Computed values

Calculations on the (101̄0) surface of V2 W1 (P6₃/mmc) (film 8.5 angstroms in thickness) with r2SCAN+SOC yield a work function of 4.5 eV.